Simulation summary

At the GFN1-xTB (tight binding) level, CSi7 [R3] (-0.8% biaxial strain in the (0001) plane) shows an average DOS within approximately ±0.2 eV of the Fermi level of 0.154 states/eV per atom, a total energy per atom referenced to zero strain of 1.228 meV per atom and an average in-plane normal stress (+ tensile, − compressive) of -1.375 GPa.